DFT results

transition-state theory on optB88-vdW//r2SCAN+rVV10 predicts that the reaction O-H* + CoCp(CO)2 → O-Co(CO)2* + CpH (CoCp(CO)2 = dicarbonyl(cyclopentadienyl)cobalt) on OH-terminated amorphous HfO₂ (6.7 OH nm⁻²) (surface cell area 1.19 nm², p = 10 Pa) (remark: r2SCAN+rVV10 missed its lab check on sticking probabilities; one patch of a glass that a learned potential made; other bonds change too; the saddle may be that of another motion; with estimated vibrations) has a lg(k/s⁻¹) for the reaction starting from the adsorbed state, 250 °C of -3.8.